Computed values

harmonic transition-state theory on RPBE//rev-vdW-DF2 predicts that the cleavage of CH3OH* into CH2OH* and H* on the (111) face of iridium predosed with 2.5 Me-amd per square nanometre (1.61 nm² cell, Me-amd: N,N'-dimethylacetamidinate) has a log10 of the forward rate constant in s⁻¹ (200 °C) of -1.0, a log10 of the forward rate constant in s⁻¹ (300 °C) of 1.2, a log10 of the forward rate constant in s⁻¹ (400 °C) of 2.8, a log10 of the backward rate constant in s⁻¹ (300 °C, per site at unit coverages) of 6.8 and a log10 of the reaction probability per collision from the gas (300 °C, if the layer doesn't block it) of -13.0.

harmonic transition-state theory on optB88-vdW//rev-vdW-DF2 predicts that the reaction Mo(C6H6)2* + O* → Mo(cyclo[CCHCHCHCHCH])(C6H6)* + OH* on Mo(110) precovered with 9.1 O per nm² (1.75 nm² cell) (remark: the same calculation in rev-vdW-DF2 missed its lab check on clean surfaces' barriers; the barrier may be far too high, as the path may not begin at the reactant's lowest pose; may be too fast, as any rise to the separated fragments isn't counted) has a log10 of the forward rate constant in s⁻¹ (200 °C, per site at unit coverages) of -1.6, a log10 of the forward rate constant in s⁻¹ (300 °C, per site at unit coverages) of 0.9 and a log10 of the forward rate constant in s⁻¹ (400 °C, per site at unit coverages) of 2.7.

harmonic transition-state theory on RPBE//rev-vdW-DF2 gives the dissociation step *RuCl2(CO)3 → *RuCl2(CO)2 + *CO on Si/Ru(0001) with 11.8 Si atoms per nm² already on the surface (1.02 nm² cell) (remark: the surface itself rearranges; an adsorbed state may be short-lived; it may split as it lands; the layer has a lower arrangement that the search missed; the barrier may be too high, as the path starts above the reactants' lowest state; the layer rearranges into a lower form than its reference; may be too fast, as any rise to the separated fragments isn't counted) a log10 of the forward rate constant in s⁻¹ (200 °C) of 1.4, a log10 of the forward rate constant in s⁻¹ (300 °C) of 3.4 and a log10 of the forward rate constant in s⁻¹ (400 °C) of 4.9.

harmonic transition-state theory on r²SCAN+rVV10//rev-vdW-DF2 gives RuF* + H* → Ru* + HF* on RuAl(110) (mixed Al/Ru termination) (remark: the same calculation in rev-vdW-DF2 missed its lab check on barriers; the saddle is only one stage's, and another may be higher; DFT didn't follow the whole path; the slab's lower magnetic state isn't used) a log10 of the forward rate constant in s⁻¹ (200 °C, per site at unit coverages) of -5.7, a log10 of the forward rate constant in s⁻¹ (300 °C, per site at unit coverages) of -2.4, a log10 of the forward rate constant in s⁻¹ (400 °C, per site at unit coverages) of 0.0 and a log10 of the backward rate constant in s⁻¹ (300 °C, per site at unit coverages) of 11.4.

harmonic transition-state theory on r²SCAN+rVV10//rev-vdW-DF2 gives Cl loss from NbCl5* to give NbCl4* and Cl* on the Si-terminated (10-12) facet of NbSi2 already carrying 5.2 I adatoms per nm² (1.53 nm² cell) (remark: the same calculation in rev-vdW-DF2 missed its lab check on clean surfaces' barriers; only an estimate, as no saddle converged; may be too fast, as any rise to the separated fragments isn't counted) a log10 of the forward rate constant in s⁻¹ (200 °C) of 8.9, a log10 of the forward rate constant in s⁻¹ (300 °C) of 9.4 and a log10 of the forward rate constant in s⁻¹ (400 °C) of 9.7.

harmonic transition-state theory on r²SCAN+rVV10//rev-vdW-DF2 gives the reaction Al(dmap)(CH3)2* → Al(CH3)2* + dmap* on Al/Cu-terminated η2-CuAl(001) (axes b < c < a) (dmap: 1-dimethylamino-2-propoxide) (remark: the same calculation in rev-vdW-DF2 missed its lab check on barriers; the barrier may be too low, as DFT didn't follow the whole path) a log10 of the forward rate constant in s⁻¹ (200 °C) of 0.6, a log10 of the forward rate constant in s⁻¹ (300 °C) of 2.8, a log10 of the forward rate constant in s⁻¹ (400 °C) of 4.3, a log10 of the backward rate constant in s⁻¹ (300 °C, per site at unit coverages) of 6.0 and a log10 of the reaction probability per collision from the gas (300 °C) of 0.0.

harmonic transition-state theory on r²SCAN+rVV10//rev-vdW-DF2 predicts that the formation of AlCl* and CH3CH(CH2)CH3* from Al(CH3CH(CH2)CH3)Cl* on the NiAl(100) surface terminated by aluminum (remark: the same calculation in rev-vdW-DF2 missed its lab check on barriers; the saddle has no imaginary mode on a rigid slab; the barrier may be too low, as DFT didn't follow the whole path) has a log10 of the forward rate constant in s⁻¹ (200 °C) of 9.8, a log10 of the forward rate constant in s⁻¹ (300 °C) of 10.2, a log10 of the forward rate constant in s⁻¹ (400 °C) of 10.5 and a log10 of the backward rate constant in s⁻¹ (300 °C, per site at unit coverages) of 4.8.

harmonic transition-state theory on RPBE//rev-vdW-DF2 predicts that the reaction TaCp(CO)4* → Ta(cyclo[CCHCHCHCH])(CO)4* + H* on N-terminated ε-TaN(10-11) (remark: a lower path, on which other bonds change too, may exist) has a log10 of the forward rate constant in s⁻¹ (200 °C) of 8.8, a log10 of the forward rate constant in s⁻¹ (300 °C) of 9.6, a log10 of the forward rate constant in s⁻¹ (400 °C) of 10.2 and a log10 of the reaction probability per collision from the gas (300 °C) of -0.2.

harmonic transition-state theory on rev-vdW-DF2 predicts that the reaction AlH(CH3)2I* + Cu* → AlH(CH3)I* + Cu(CH3)* on Al/Cu-terminated θ-CuAl2(101) (remark: this method missed its lab check on barriers; a bond is so stretched that an adsorbate may be little more than its pieces; the barrier may be far too high, as the path may not begin at the reactant's lowest pose; only an estimate, as no saddle converged; further bonds break past the saddle) has a log10 of the forward rate constant in s⁻¹ (200 °C, per site at unit coverages) of 1.4, a log10 of the forward rate constant in s⁻¹ (300 °C, per site at unit coverages) of 3.3 and a log10 of the forward rate constant in s⁻¹ (400 °C, per site at unit coverages) of 4.6.

harmonic transition-state theory on RPBE//rev-vdW-DF2 predicts that CH3CHCH(a) → CH2CHCH(a) + H(a) on the Rh(100) facet has a log10 of the forward rate constant in s⁻¹ (200 °C) of 8.9, a log10 of the forward rate constant in s⁻¹ (300 °C) of 9.6, a log10 of the forward rate constant in s⁻¹ (400 °C) of 10.0 and a log10 of the backward rate constant in s⁻¹ (300 °C, per site at unit coverages) of 7.7.

harmonic transition-state theory on rev-vdW-DF2 gives the reaction SiH2I2* → SiHI2* + H* on Ni-terminated δ-Ni2Si(100) (axes b < a < c) precovered with 5.7 CO per nm² (1.05 nm² cell) (remark: this method missed its lab check on clean surfaces' barriers; the layer rearranges into a higher form than its reference, and a lower one may exist; it may split as it lands; no saddle was found on the path) a log10 of the forward rate constant in s⁻¹ (200 °C) of 13.0, a log10 of the forward rate constant in s⁻¹ (300 °C) of 13.0 and a log10 of the forward rate constant in s⁻¹ (400 °C) of 13.1.

harmonic transition-state theory on rev-vdW-DF2 gives the reaction TiCpCl3* → TiCpCl2* + Cl* on Si-terminated C54-TiSi2(111) precovered with 3.7 N(CH3)2 per nm² (1.36 nm² cell) (remark: this method missed its lab check on clean surfaces' barriers; the layer rearranges into a higher form than its reference, and a lower one may exist; may be too fast, as any rise to the separated fragments isn't counted) a log10 of the forward rate constant in s⁻¹ (200 °C) of -0.6, a log10 of the forward rate constant in s⁻¹ (300 °C) of 1.7, a log10 of the forward rate constant in s⁻¹ (400 °C) of 3.4 and a log10 of the reaction probability per collision from the gas (300 °C, if the layer doesn't block it) of -9.8.

harmonic transition-state theory on RPBE//rev-vdW-DF2 gives the reaction Ni(dmap)2* → Ni(dmap)* + dmap* on Ni/Si-terminated NiSi(111) precovered with 3.9 I per nm² (1.54 nm² cell, dmap: 1-dimethylamino-2-propoxide) (remark: may be too fast, as any rise to the separated fragments isn't counted) a log10 of the forward rate constant in s⁻¹ (200 °C) of 10.0, a log10 of the forward rate constant in s⁻¹ (300 °C) of 10.5 and a log10 of the forward rate constant in s⁻¹ (400 °C) of 10.9.

harmonic transition-state theory on r²SCAN+rVV10//rev-vdW-DF2 predicts that the reaction SiHCH3* → CH3* + SiH* on Sc/Si-terminated ScSi(010) (axes c < a < b) (remark: the same calculation in rev-vdW-DF2 missed its lab check on barriers) has a log10 of the forward rate constant in s⁻¹ (200 °C) of 8.0, a log10 of the forward rate constant in s⁻¹ (300 °C) of 9.0, a log10 of the forward rate constant in s⁻¹ (400 °C) of 9.6 and a log10 of the backward rate constant in s⁻¹ (300 °C, per site at unit coverages) of 4.7.

harmonic transition-state theory on rev-vdW-DF2 gives F loss from TaF5* to give TaF4* and F* on the Si-terminated (10-12) facet of TaSi2 already carrying 13.8 H adatoms per nm² (1.53 nm² cell) (remark: this method missed its lab check on clean surfaces' barriers; the layer rearranges into a higher form than its reference, and a lower one may exist; may be too fast, as any rise to the separated fragments isn't counted) a log10 of the forward rate constant in s⁻¹ (200 °C) of 2.8, a log10 of the forward rate constant in s⁻¹ (300 °C) of 4.4, a log10 of the forward rate constant in s⁻¹ (400 °C) of 5.5 and a log10 of the reaction probability per collision from the gas (300 °C, if the layer doesn't block it) of -7.1.

harmonic transition-state theory on optB88-vdW//rev-vdW-DF2 predicts that Ni(CH2CHCH2)(a) → Ni(CH2CHCH)(a) + H(a) on the Ni(111) facet (remark: the same calculation in rev-vdW-DF2 missed its lab check on barriers) has a log10 of the forward rate constant in s⁻¹ (200 °C) of 6.0, a log10 of the forward rate constant in s⁻¹ (300 °C) of 7.0, a log10 of the forward rate constant in s⁻¹ (400 °C) of 7.8 and a log10 of the backward rate constant in s⁻¹ (300 °C, per site at unit coverages) of 8.0.

harmonic transition-state theory on optB88-vdW//rev-vdW-DF2 predicts that the reaction Al(CH3)2BrCl* + ZrBr3* → Zr(CH3)Br3* + Al(CH3)BrCl* on Al-terminated D023-ZrAl3(110) (remark: the same calculation in rev-vdW-DF2 missed its lab check on barriers; further bonds break past the saddle) has a log10 of the forward rate constant in s⁻¹ (200 °C, per site at unit coverages) of -2.8, a log10 of the forward rate constant in s⁻¹ (300 °C, per site at unit coverages) of -0.2, a log10 of the forward rate constant in s⁻¹ (400 °C, per site at unit coverages) of 1.6 and a log10 of the backward rate constant in s⁻¹ (300 °C, per site at unit coverages) of -5.9.

harmonic transition-state theory on RPBE//rev-vdW-DF2 predicts that the reaction Si2Cl6* → SiCl2SiCl3* + Cl* on Si-terminated CoSi2(111) precovered with 3.4 acac per nm² (1.49 nm² cell, acac: acetylacetonate) (remark: the surface itself rearranges; the layer rearranges into a lower form than its reference; the layer has a lower arrangement that the search missed; counts from the reactant's rearranged layer; the top may be too high, as its layer is in a higher form than the reactant's; the barrier may be too low, as DFT didn't follow the whole path; may be too fast, as any rise to the separated fragments isn't counted; the reactant is unbound in this method, so this means little) has a log10 of the forward rate constant in s⁻¹ (200 °C) of -6.8, a log10 of the forward rate constant in s⁻¹ (300 °C) of -3.4 and a log10 of the forward rate constant in s⁻¹ (400 °C) of -0.9.

harmonic transition-state theory on optB88-vdW//rev-vdW-DF2 gives Pt(cyclo-C(CH2)CHCHCHCH)(CH3)3* → Pt(CH3)3* + cyclo-C(CH2)CHCHCHCH* on Pt(111) (remark: the same calculation in rev-vdW-DF2 missed its lab check on barriers; an adsorbate's ring lies on the surface, and has nearly left its metal) a log10 of the forward rate constant in s⁻¹ (200 °C) of 12.6, a log10 of the forward rate constant in s⁻¹ (300 °C) of 12.6 and a log10 of the forward rate constant in s⁻¹ (400 °C) of 12.6.

harmonic transition-state theory on optB88-vdW//rev-vdW-DF2 predicts that cyclo[C(CH3)(SiI2)CHCHCHCH](ads) → cyclo[C(CH3)(SiI)CHCHCHCH](ads) + I(ads) on Si-terminated ZrSi2(021), axes ordered c < a < b (remark: the same calculation in rev-vdW-DF2 missed its lab check on barriers; the saddle has no imaginary mode on a rigid slab; the barrier may be too low, as DFT didn't follow the whole path) has a log10 of the forward rate constant in s⁻¹ (200 °C) of 10.5, a log10 of the forward rate constant in s⁻¹ (300 °C) of 10.9, a log10 of the forward rate constant in s⁻¹ (400 °C) of 11.1 and a log10 of the backward rate constant in s⁻¹ (300 °C, per site at unit coverages) of 2.4.

harmonic transition-state theory on RPBE//rev-vdW-DF2 predicts that the reaction Hf(NH2)Cp2Cl2* → HfCp2(NH)Cl2* + H* on Hf/N-terminated HfN(100) (remark: an adsorbate's ring lies on the surface, and has nearly left its metal) has a log10 of the forward rate constant in s⁻¹ (200 °C) of 2.6, a log10 of the forward rate constant in s⁻¹ (300 °C) of 4.3 and a log10 of the forward rate constant in s⁻¹ (400 °C) of 5.5.

harmonic transition-state theory on r²SCAN+rVV10//rev-vdW-DF2 predicts that H loss from adsorbed SiHCl3 to give SiCl3* and H* on Co/Si-terminated CoSi(100) with 20.5 atoms/nm² of predeposited Co (1.17 nm² cell) (remark: the same calculation in rev-vdW-DF2 missed its lab check on clean surfaces' barriers; the energy of spin polarization is rev-vdW-DF2's; it may split as it lands; the path may rise further; only an estimate, as no saddle converged; the slab's lower magnetic state isn't used; may be too fast, as any rise to the separated fragments isn't counted; further bonds break past the saddle) has a log10 of the forward rate constant in s⁻¹ (200 °C) of 10.2, a log10 of the forward rate constant in s⁻¹ (300 °C) of 10.5 and a log10 of the forward rate constant in s⁻¹ (400 °C) of 10.7.

harmonic transition-state theory on rev-vdW-DF2 gives the surface reaction Al(CH3CH(CH2)CH3)(ads) → Al(ads) + CH3CH(CH2)CH3(ads) on Ni2Al3(10-11) with Al termination (remark: this method missed its lab check on barriers) a log10 of the forward rate constant in s⁻¹ (200 °C) of 3.9, a log10 of the forward rate constant in s⁻¹ (300 °C) of 5.4, a log10 of the forward rate constant in s⁻¹ (400 °C) of 6.6 and a log10 of the backward rate constant in s⁻¹ (300 °C, per site at unit coverages) of 3.1.

harmonic transition-state theory on optB88-vdW//rev-vdW-DF2 predicts that the reaction Al(Me-amd)* → Al* + Me-amd* on Co(0001) (Me-amd: N,N'-dimethylacetamidinate) (remark: the same calculation in rev-vdW-DF2 missed its lab check on barriers) has a log10 of the forward rate constant in s⁻¹ (200 °C) of -0.3, a log10 of the forward rate constant in s⁻¹ (300 °C) of 1.6, a log10 of the forward rate constant in s⁻¹ (400 °C) of 2.9 and a log10 of the backward rate constant in s⁻¹ (300 °C, per site at unit coverages) of 10.8.